Relaxed structures from a DFT study of the aqueous oxidation of the Si-Ge bond of SiH2(GeH3)-GeH3 (a cluster model of SiGe) by H2O2; 2 further explicit waters

They can include metastable forms and fragments. Learned potentials proposed many of the starting structures.

The reactants' complex (2 Ge, 14 H, 4 O and 1 Si atoms, singlet), relaxed in B3LYP-D4 in a continuum of water:
21
pbc="F F F"
Ge -0.102 -1.448 -2.727
Si -0.393 0.792 -1.946
Ge -1.836 0.807 -0.038
O 2.14 -0.723 0.425
O 1.22 -1.591 1.113
O 0.213 -0.085 3.306
O 1.509 1.636 1.582
H 1.004 -1.546 -3.798
H 0.274 -2.388 -1.563
H -1.417 -1.971 -3.343
H -1 1.616 -3.027
H 0.923 1.393 -1.607
H -3.308 0.712 -0.492
H -1.545 -0.398 0.877
H -1.672 2.096 0.794
H 0.511 -1.723 0.455
H 1.904 0.179 0.786
H 0.476 -0.729 2.614
H -0.751 -0.022 3.223
H 0.885 2.179 1.076
H 0.966 1.214 2.288

The products' complex (2 Ge, 14 H, 4 O and 1 Si atoms, singlet), relaxed in B3LYP-D4 in a continuum of water:
21
pbc="F F F"
Ge 0.803 -0.956 -2.174
Si 0.052 -1.903 -0.114
Ge -0.502 -0.804 2.807
O -0.208 -0.685 0.99
O -2.221 1.128 -0.078
O -0.307 2.749 -1.399
O 1.31 1.648 0.534
H 1.081 -2.091 -3.183
H -0.256 -0.018 -2.785
H 2.108 -0.158 -1.978
H -1.209 -2.666 -0.318
H 1.069 -2.849 0.422
H 0.793 -1.37 3.403
H -1.701 -1.747 2.979
H -0.79 0.642 3.215
H 2.171 1.354 0.201
H -1.583 0.512 0.331
H 0.354 2.391 -0.757
H -1.648 1.742 -0.586
H 0.815 0.818 0.712
H -0.133 2.264 -2.221

An intermediate (2 Ge, 14 H, 4 O and 1 Si atoms, singlet), relaxed in B3LYP-D4 in a continuum of water:
21
pbc="F F F"
Ge -1.558 0.087 2.846
Si -0.918 -0.403 0.421
Ge -1.726 1.759 -0.286
O -0.489 -0.622 -1.368
O 0.185 -1.913 -1.6
O 2.474 -1.039 -2.173
O 2.722 0.687 -0.355
H -3.077 0.274 3.197
H -1.147 -1.067 3.831
H -0.917 1.338 3.546
H -1.75 -1.643 0.449
H 0.505 -0.579 0.859
H -0.924 2.856 0.459
H -1.678 2.125 -1.792
H -3.198 1.93 0.164
H 1.546 -1.48 -1.991
H -0.329 -2.295 -2.334
H 2.614 -0.309 -1.433
H 3.163 -1.72 -2.064
H 2.467 1.57 -0.671
H 2.036 0.445 0.296
